Calculated properties

Formula  Case  Functional  Remark  eQV_zz/h at the ⁷⁵As nucleus [MHz]  Integrated spin magnetization in the atom's Voronoi volume [electrons]
gallium(III) arsenide (GaAs)  Ga-site Sn neighboring a vacancy on the Ga sublattice, charge -1, spin 1/2, about C1 symmetry, nucleus: As with 4 Ga at 2.45 to 2.48 Å, 4.09 Å from the atom with the most spin  r2SCAN on HSE06 geometries  probably depends on the cell's size; sensitive to the k-mesh  12.1  0.044